Computed values

formula  system  method  remark  smallest bond length d(Si–Si) [Å]  longest Si–Si bond [Å]  Si(surface)-S(adsorbate) bond distance [Å]
hydrogen-passivated Si(100)-2×1 surface with a single H on every dimer atom  surface Si atom (bonded to 3 Si, and to S of the adsorbate; 2.8 Å below the adsorbate-free surface's top heavy atom; one of 2 alike) beside reacted SF4 (split into F2S (on Si) and 2 × F (on Si)), coverage = 0.85/nm2  r²SCAN+rVV10  other products may be lower  2.32  2.36  2.29